Calculated properties

* S at a subsurface interstitial site of Nb(110), 1.6 S/nm², most stable site at depth ≤ 2.15 Å: rev-vdW-DF2 (remark: this method missed its lab check on pure metals; a host atom moved far off its site) absorption energy E_abs (S from gaseous H2S minus H2, negative values exothermic) -0.83 eV, energy relative to adsorbed S 2.53 eV
* Cl at a subsurface interstitial site of Rh(111), Cl coverage of 1.8 atoms/nm², most favorable site 2.15 to 4.3 Å beneath the surface: r2SCAN+rVV10 on rescaled rev-vdW-DF2 geometries (remark: the same calculation in rev-vdW-DF2 missed its lab check on pure metals; the slab may have a lower magnetic state; metastable, as a structure with a displaced host atom lies over 1 eV lower) Cl absorption energy relative to gas-phase HCl − ½ H2 (negative = exothermic) 6.28 eV, energy relative to adsorbed Cl 7.76 eV